Calculated properties

the gas-phase reaction Al(OMe)3 → Al(OMe)2 + OMe
functional: PBE0-D3(BJ)
Al-O distance to the leaving ligand in the reactant: 1.678 Å
total Wiberg-Mayer bond order to the leaving ligand: 0.78
relaxed force constant of the bond that breaks: 415 N/m
Bader charge on the leaving ligand in the reactant: -0.84 e
electronic dissociation energy to unrelaxed fragments: 466 kJ/mol

gas-phase reaction AlBr3(OH2) → AlBr3 + H2O
functional: PBE0-D3(BJ)
Al-O distance to the leaving ligand in the reactant: 1.951 Å
total Wiberg-Mayer bond order to the leaving ligand: 0.34
relaxed force constant of the bond that breaks: 116 N/m
Bader charge on the leaving ligand in the reactant: 0.00 e
electronic dissociation energy to unrelaxed fragments: 135 kJ/mol

gas-phase reaction AlCl2(OMe) → AlCl2 + OMe
functional: PBE0-D3(BJ)
Al-O distance to the leaving ligand in the reactant: 1.665 Å
total Wiberg-Mayer bond order to the leaving ligand: 0.80
relaxed force constant of the bond that breaks: 434 N/m
Bader charge on the leaving ligand in the reactant: -0.83 e
electronic dissociation energy to unrelaxed fragments: 460 kJ/mol

the gas-phase reaction AlCl2(OSiH3) → AlCl2 + OSiH3
functional: PBE0-D3(BJ)
Al-O distance to the leaving ligand in the reactant: 1.659 Å
total Wiberg-Mayer bond order to the leaving ligand: 0.78
relaxed force constant of the bond that breaks: 460 N/m
Bader charge on the leaving ligand in the reactant: -0.84 e
electronic dissociation energy to unrelaxed fragments: 540 kJ/mol

gas-phase reaction AlH2(OMe) → AlH2 + OMe
functional: PBE0-D3(BJ)
Al-O distance to the leaving ligand in the reactant: 1.687 Å
total Wiberg-Mayer bond order to the leaving ligand: 0.83
relaxed force constant of the bond that breaks: 405 N/m
Bader charge on the leaving ligand in the reactant: -0.84 e
electronic dissociation energy to unrelaxed fragments: 477 kJ/mol

gas-phase reaction AlH3(OMe2) → AlH3 + Me2O
functional: PBE0-D3(BJ)
Al-O distance to the leaving ligand in the reactant: 1.982 Å
total Wiberg-Mayer bond order to the leaving ligand: 0.35
relaxed force constant of the bond that breaks: 104 N/m
Bader charge on the leaving ligand in the reactant: -0.01 e
electronic dissociation energy to unrelaxed fragments: 122 kJ/mol

gas-phase reaction AlMe2(OEt) → AlMe2 + OEt
functional: PBE0-D3(BJ)
Al-O distance to the leaving ligand in the reactant: 1.698 Å
total Wiberg-Mayer bond order to the leaving ligand: 0.81
relaxed force constant of the bond that breaks: 384 N/m
Bader charge on the leaving ligand in the reactant: -0.85 e
electronic dissociation energy to unrelaxed fragments: 482 kJ/mol

gas-phase reaction AlF3(OH2) → AlF3 + H2O
functional: PBE0-D3(BJ)
Al-O distance to the leaving ligand in the reactant: 1.935 Å
total Wiberg-Mayer bond order to the leaving ligand: 0.35
relaxed force constant of the bond that breaks: 130 N/m
Bader charge on the leaving ligand in the reactant: 0.04 e
electronic dissociation energy to unrelaxed fragments: 153 kJ/mol